Calculated properties

When C15 KBi2 is calculated with LDA (remark: doubtful: it includes the strain energy of another functional's geometry), the ΔHf is -0.38 eV atom⁻¹.
When Cs2 F5 K1 O1 Zr1 (I4mm) is calculated with PBEsol, the ΔHf is -3.16 eV atom⁻¹.
We ran PET-MAD-S 1.6 (machine-learned potential) on Cs4RbKSb2 (P-6m2) and found that its ΔHf is -0.55 eV atom⁻¹.
We ran PBEsol on RhNi3Ag2 (Amm2) and found that its ΔHf is 0.27 eV atom⁻¹.
When As2 O1 Pb4 (I4mm) is calculated with WC (remark: doubtful: it includes the strain energy of another functional's geometry), the ΔHf is -0.18 eV atom⁻¹.
We ran rVV10 on C20H12Br2N4O4 (Cc) and found that its ΔHf is -0.20 eV atom⁻¹.
We ran PET-MAD-S 1.6 (machine-learned potential) on Au1 Pd2 V1 (R-3m) and found that its ΔHf is -0.11 eV atom⁻¹.
When ScSbTe (P4/nmm) is calculated with r2SCAN, the ΔHf is -0.98 eV atom⁻¹.